Task: estimate the r2SCAN result for Ca2PtAu3Ge4 [P-4m2].
Answer: unscreened plasma energy of free electrons 5.17 eV, least unscreened plasma energy over polarisations 4.12 eV, lowest plasmon 13.77 eV, plasmonic quality −ε1/ε2 at 633 nm 0.73, sunlight absorbed by an opaque piece 35 % and daylight through a 10 nm film 42 %

Q: What does r2SCAN give for C15 PuRu2?
A: The unscreened plasma energy of free electrons is 3.83 eV, the lowest plasmon is 10.54 eV, the plasmonic quality −ε1/ε2 at 633 nm is 0.20, the sunlight absorbed by an opaque piece is 33 %, the daylight through a 10 nm film is 13 % and the mean interband ε2 from 800 to 2500 nm is 65.

Task: estimate the r2SCAN result for Cr1 Fe2 Mn1 [F-43m, #216].
Answer: unscreened plasma energy of free electrons 3.53 eV, lowest plasmon 14.72 eV, plasmonic quality −ε1/ε2 at 633 nm 0.16, sunlight absorbed by an opaque piece 39 %, daylight through a 10 nm film 19 % and mean interband ε2 from 800 to 2500 nm 42

Task: estimate the r2SCAN result for LaNi8P2 [C2/m].
Answer: unscreened plasma energy of free electrons 3.11 eV, least unscreened plasma energy over polarisations 2.50 eV, lowest plasmon 15.89 eV, plasmonic quality −ε1/ε2 at 633 nm 0.27, sunlight absorbed by an opaque piece 39 % and daylight through a 10 nm film 25 %

Q: What does r2SCAN give for Y3Mn2N6 [I4/mmm]?
A: The unscreened plasma energy of free electrons is 3.30 eV, the least unscreened plasma energy over polarisations is 0.24 eV, the lowest plasmon is 12.60 eV, the sunlight absorbed by an opaque piece is 62 %, the daylight through a 10 nm film is 44 % and the width of hyperbolic range is 0.64 eV.

Task: estimate the r2SCAN result for C1 V6 Zn2 [P-62m, #189].
Answer: unscreened plasma energy of free electrons 2.84 eV, least unscreened plasma energy over polarisations 2.20 eV, lowest plasmon 15.13 eV, sunlight absorbed by an opaque piece 40 %, daylight through a 10 nm film 18 % and width of hyperbolic range 0.00 eV

Q: What does r2SCAN give for La3Ru2Ge7 [Cmmm]?
A: The unscreened plasma energy of free electrons is 3.08 eV, the least unscreened plasma energy over polarisations is 2.11 eV, the lowest plasmon is 15.34 eV, the sunlight absorbed by an opaque piece is 44 %, the daylight through a 10 nm film is 24 % and the width of hyperbolic range is 0.00 eV.

Q: What does r2SCAN give for Ag1 Au6 Pd1 [Amm2, #38]?
A: The unscreened plasma energy of free electrons is 7.18 eV, the lowest plasmon is 22.57 eV, the plasmonic quality −ε1/ε2 at 633 nm is 0.89, the sunlight absorbed by an opaque piece is 28 %, the daylight through a 10 nm film is 37 % and the width of hyperbolic range is 0.00 eV.

Q: What does r2SCAN give for Al3 Fe5 [Cmmm, #65]?
A: The unscreened plasma energy of free electrons is 5.23 eV, the least unscreened plasma energy over polarisations is 4.87 eV, the lowest plasmon is 18.69 eV, the sunlight absorbed by an opaque piece is 41 %, the daylight through a 10 nm film is 26 % and the width of hyperbolic range is 0.00 eV.

Q: What does r2SCAN give for Ag1 Sr2 Zn3 [Imm2, #44]?
A: The unscreened plasma energy of free electrons is 4.83 eV, the least unscreened plasma energy over polarisations is 4.07 eV, the lowest plasmon is 10.03 eV, the plasmonic quality −ε1/ε2 at 633 nm is 1.4, the sunlight absorbed by an opaque piece is 27 % and the daylight through a 10 nm film is 46 %.

Task: estimate the r2SCAN result for Al2 Nb1 Zr1 [Pnma, #62].
Answer: unscreened plasma energy of free electrons 3.06 eV, least unscreened plasma energy over polarisations 2.30 eV, lowest plasmon 16.96 eV, sunlight absorbed by an opaque piece 44 %, daylight through a 10 nm film 24 % and width of hyperbolic range 0.00 eV

Task: estimate the r2SCAN result for Al1 Cu1 [P4/mmm, #123].
Answer: unscreened plasma energy of free electrons 7.58 eV, least unscreened plasma energy over polarisations 7.15 eV, lowest plasmon 16.88 eV, plasmonic quality −ε1/ε2 at 633 nm 0.86, sunlight absorbed by an opaque piece 23 % and daylight through a 10 nm film 14 %

Task: estimate the r2SCAN result for Cu4 Ni1 Zn3 [Immm, #71].
Answer: unscreened plasma energy of free electrons 7.10 eV, least unscreened plasma energy over polarisations 5.98 eV, lowest plasmon 10.82 eV, plasmonic quality −ε1/ε2 at 633 nm 1.0, sunlight absorbed by an opaque piece 25 % and daylight through a 10 nm film 33 %

Task: estimate the r2SCAN result for La2Ru2Al [Cmce].
Answer: unscreened plasma energy of free electrons 2.89 eV, least unscreened plasma energy over polarisations 2.76 eV, lowest plasmon 11.77 eV, sunlight absorbed by an opaque piece 44 %, daylight through a 10 nm film 17 % and width of hyperbolic range 0.00 eV

Task: estimate the r2SCAN result for Bi1 Pd8 Zn2 [C2/m, #12].
Answer: unscreened plasma energy of free electrons 4.11 eV, least unscreened plasma energy over polarisations 3.38 eV, plasmonic quality −ε1/ε2 at 633 nm 0.41, sunlight absorbed by an opaque piece 35 %, daylight through a 10 nm film 25 % and width of hyperbolic range 0.00 eV

Task: estimate the r2SCAN result for Ni2 Sb1 Ti2 [P4/mbm, #127].
Answer: unscreened plasma energy of free electrons 2.95 eV, least unscreened plasma energy over polarisations 2.13 eV, lowest plasmon 16.49 eV, sunlight absorbed by an opaque piece 39 %, daylight through a 10 nm film 16 % and width of hyperbolic range 0.00 eV

Q: What does r2SCAN give for Cu4 Ge2 Si2 Y3 [Immm, #71]?
A: The unscreened plasma energy of free electrons is 3.12 eV, the least unscreened plasma energy over polarisations is 2.50 eV, the lowest plasmon is 15.48 eV, the sunlight absorbed by an opaque piece is 51 %, the daylight through a 10 nm film is 25 % and the width of hyperbolic range is 0.00 eV.

Task: estimate the r2SCAN result for Ba1 La2 Si6 [P6/mmm, #191].
Answer: unscreened plasma energy of free electrons 5.00 eV, least unscreened plasma energy over polarisations 3.35 eV, lowest plasmon 13.14 eV, plasmonic quality −ε1/ε2 at 633 nm 0.82, sunlight absorbed by an opaque piece 36 % and daylight through a 10 nm film 39 %

Q: What does r2SCAN give for Cu4 Er1 Pd1 [F-43m, #216]?
A: The unscreened plasma energy of free electrons is 4.87 eV, the lowest plasmon is 9.54 eV, the plasmonic quality −ε1/ε2 at 633 nm is 0.15, the sunlight absorbed by an opaque piece is 36 %, the daylight through a 10 nm film is 30 % and the mean interband ε2 from 800 to 2500 nm is 41.

Task: estimate the r2SCAN result for Co1 Ga1 Ge1 [Pnma, #62].
Answer: unscreened plasma energy of free electrons 3.54 eV, least unscreened plasma energy over polarisations 2.96 eV, sunlight absorbed by an opaque piece 48 %, daylight through a 10 nm film 29 % and mean interband ε2 from 800 to 2500 nm 28

Q: What does r2SCAN give for N2 Ti1 W1 [P4/mmm, #123]?
A: The unscreened plasma energy of free electrons is 8.89 eV, the least unscreened plasma energy over polarisations is 8.32 eV, the lowest plasmon is 16.81 eV, the plasmonic quality −ε1/ε2 at 633 nm is 3.4, the sunlight absorbed by an opaque piece is 13 % and the daylight through a 10 nm film is 35 %.

Task: estimate the r2SCAN result for ThAuSi [P-6m2].
Answer: unscreened plasma energy of free electrons 3.47 eV, least unscreened plasma energy over polarisations 3.32 eV, lowest plasmon 15.00 eV, interband onset 0.56 eV, sunlight absorbed by an opaque piece 52 % and daylight through a 10 nm film 27 %

Q: What does r²SCAN+rVV10 give for Sc5 Se8 [C2/m, #12]?
A: The unscreened plasma energy of free electrons is 2.05 eV, the least unscreened plasma energy over polarisations is 1.64 eV, the lowest plasmon is 1.01 eV, the width of clear window above plasmon is 0.00 eV, the sunlight absorbed by an opaque piece is 73 % and the daylight through a 10 nm film is 65 %.

Task: estimate the r2SCAN result for Ni2B [C2/m].
Answer: unscreened plasma energy of free electrons 4.69 eV, least unscreened plasma energy over polarisations 3.37 eV, lowest plasmon 23.24 eV, plasmonic quality −ε1/ε2 at 633 nm 0.26, sunlight absorbed by an opaque piece 40 % and daylight through a 10 nm film 25 %